DFT results

compound; system; method; remark; ionic polarization P_ion (nominal charges) [μC/cm²]
TiO2 in the rutile structure with Ti partially replaced by In and V (1 and 1, respectively, in 8 formula units); most stable configuration found, cell and ions fully relaxed, P1 symmetry, ideal rutile axes (a ≤ b); r2SCAN+rVV10; "not checked against measurements; the cell is polar, so this may be a frozen ferroelectric's response; undoped rutile TiO2 comes out much too soft; includes local shifts around the defects"; 16.4
Te-substituted anatase TiO2 (1 Te on Ti sites per 16 formula units); relaxed to zero stress, P-4m2 symmetry, referred to the ideal anatase cell with a ≤ b; DFT-LDA; "not checked against measurements; functionals give different space groups; includes local shifts around the defects"; 0.0
Sr-site co-substituted SrTiO3 perovskite (1 Bi + 1 Li, 8-f.u. cell); lowest-energy configuration found, zero stress, space group P4mm, pseudocubic axes with a ≤ b ≤ c; GGA-PBEsol; "not checked against measurements; the cell is polar, so this may be a frozen ferroelectric's response; omits the quantum motion that keeps real SrTiO3 non-polar; includes local shifts around the defects"; 38.9
rutile TiO2/SnO2 (110) superlattice; 3 and 1 cation planes in turn, stress-free, space group P1, the ideal rutile cell's axes a ≤ b; GGA-PBEsol; "not checked against measurements; the rutile cell can't hold a distortion that may lower it; the cell is polar, so this may be a frozen ferroelectric's response; undoped rutile TiO2 comes out much too soft"; 7.2
oxygen-deficient Be-doped rutile TiO2 (1 Ti-site Be and 1 O vacancy in 8 f.u.); most stable configuration found, cell and ions fully relaxed, P1 symmetry, ideal rutile axes (a ≤ b); r2SCAN+rVV10; "not checked against measurements; the cell is polar, so this may be a frozen ferroelectric's response; undoped rutile TiO2 comes out much too soft; includes local shifts around the defects"; 22.5
perovskite CaTiO3 with 3 La for Ca and 3 Al for Ti in 8 formula units; one quasi-random cell, stress-free, space group P1, pseudocubic axes a ≤ b ≤ c; GGA-PBEsol; "not checked against measurements; the perovskite cell's tilts and polarity may come from its cation order; the cell is polar, so this may be a frozen ferroelectric's response; includes local shifts around the defects"; 5.5
rutile TiO2/SnO2 (101) superlattice; period of 1 + 1 cation planes, relaxed to zero stress, Pc symmetry, axes referred to ideal rutile; r2SCAN+rVV10; "not checked against measurements; the cell is polar, so this may be a frozen ferroelectric's response; undoped rutile TiO2 comes out much too soft"; 11.4
Ruddlesden-Popper phase Sr5Ti4O13; (001) film clamped to the lattice of SrRuO3, space group C2/c, the ideal Ruddlesden-Popper cell's axes a ≤ b; DFT-LDA; "not checked against measurements; functionals disagree on whether it's polar"; 0.0
(001)-oriented SrTiO3/CaHfO3 perovskite superlattice; 1 and 1 cation planes in turn, stress-free, space group Pc, pseudocubic axes a ≤ b; GGA-PBEsol; "not checked against measurements; the cell is polar, so this may be a frozen ferroelectric's response; omits the quantum motion that keeps real SrTiO3 non-polar"; 19.0
rutile TiO2 with 4 Ta for Ti and 1 Ti vacancy in 16 formula units; lowest arrangement found, stress-free, space group F222, the ideal rutile cell's axes a ≤ b; DFT-LDA; "not checked against measurements; the rutile cell can't hold a distortion that may lower it; functionals disagree on whether it's polar; undoped rutile TiO2 comes out much too soft; includes local shifts around the defects"; 0.0
rutile TiO2; (100) film clamped to the lattice of RhO2, space group Pnn2, the ideal rutile cell's axes; r2SCAN+rVV10; "not checked against measurements; the cell is polar, so this may be a frozen ferroelectric's response; undoped rutile TiO2 comes out much too soft"; 28.2
rutile phase of TiO2; (100) film strained 25% of the way to the lattice of WO2, space group Pnnm, the ideal rutile cell's axes; DFT-LDA; "not checked against measurements; undoped rutile TiO2 comes out much too soft"; 0.0
PbTiO3 (perovskite); (001) epilayer with -2% biaxial strain, sp. gr. P4mm, pseudocubic a ≤ b; DFT-LDA; "not checked against measurements; the cell is polar, so this may be a frozen ferroelectric's response"; 53.9
oxygen-deficient Al-doped rutile TiO2 (2 Ti-site Al and 1 O vacancy in 16 f.u.); most stable configuration found, (110)-oriented film, +1% in-plane biaxial strain, Cm symmetry, axes of the ideal rutile cell, a ≤ b; GGA-PBEsol; "not checked against measurements; the rutile cell can't hold a distortion that may lower it; for one orientation of the dopants; the cell is polar, so this may be a frozen ferroelectric's response; undoped rutile TiO2 comes out much too soft; includes local shifts around the defects"; 13.6
TiO2 in the rutile structure with Ti partially replaced by Be and Ta (1 and 2, respectively, in 8 formula units); space group Cm, lowest-energy configuration sampled, fully relaxed at zero pressure, a ≤ b in the parent rutile frame; GGA-PBEsol; "not checked against measurements; the rutile cell is partly reconstructed; the cell is polar, so this may be a frozen ferroelectric's response; undoped rutile TiO2 comes out much too soft; includes local shifts around the defects"; 19.8
anatase TiO2 with 1 Be for Ti and 1 interstitial Be in 8 formula units; lowest arrangement found, stress-free, space group P1, the ideal anatase cell's axes a ≤ b; GGA-PBEsol; "not checked against measurements; the cell is polar, so this may be a frozen ferroelectric's response; includes local shifts around the defects"; 18.4
perovskite SrTiO3; (001) film at -1% biaxial strain, space group I4cm, pseudocubic axes a ≤ b; GGA-PBEsol; "not checked against measurements; functionals disagree on how polar it is; the cell is polar, so this may be a frozen ferroelectric's response; omits the quantum motion that keeps real SrTiO3 non-polar"; 11.6
SrTiO3 (perovskite); (110) film clamped to the lattice of SrMoO3, space group Cc, pseudocubic axes a ≤ b; DFT-LDA; "not checked against measurements; the cell is polar, so this may be a frozen ferroelectric's response; omits the quantum motion that keeps real SrTiO3 non-polar"; 15.2
BiScO3 (perovskite); unstressed R3c structure, pseudo-cubic axes ordered a ≤ b ≤ c; r2SCAN+rVV10; "not checked against measurements; the cell is polar, so this may be a frozen ferroelectric's response"; 73.3
anatase cell of 16 TiO2 units with 1 Ba and 2 Ta occupying Ti positions; relaxed to zero stress, lowest-energy configuration sampled, SG P1, axes as in ideal anatase, a ≤ b; r2SCAN+rVV10; "not checked against measurements; the cell is polar, so this may be a frozen ferroelectric's response; includes local shifts around the defects"; 4.5
rutile TiO2 with 2 Ga for Ti and 1 O vacancy in 8 formula units; lowest arrangement found, (110) film clamped to the lattice of SnO2, space group P1, the ideal rutile cell's axes a ≤ b; GGA-PBEsol; "not checked against measurements; for one orientation of the dopants; the cell is polar, so this may be a frozen ferroelectric's response; undoped rutile TiO2 comes out much too soft; includes local shifts around the defects"; 27.8
perovskite-phase BaTiO3 with Zr occupying 6 of the Ti sites in 8 formula units; 1 SQS cell, unstressed, sp. gr. P4mm, apc ≤ bpc ≤ cpc; r2SCAN+rVV10; "not checked against measurements; the cell is polar, so this may be a frozen ferroelectric's response; its symmetry isn't settled; includes local shifts around the defects"; 8.0
a (001) superlattice of perovskite SrTiO3 and BaTiO3; 3 and 1 cation planes in turn, stress-free, space group Pc, pseudocubic axes a ≤ b; GGA-PBEsol; "not checked against measurements; the cell is polar, so this may be a frozen ferroelectric's response; omits the quantum motion that keeps real SrTiO3 non-polar"; 16.4
perovskite-phase SrTiO3 with Hf occupying 6 of the Ti sites in 8 formula units; one SQS realization, zero-stress geometry, s.g. P21, a ≤ b ≤ c in pseudocubic notation; DFT-LDA; "not checked against measurements; the cell is polar, so this may be a frozen ferroelectric's response; omits the quantum motion that keeps real SrTiO3 non-polar; includes local shifts around the defects"; 5.4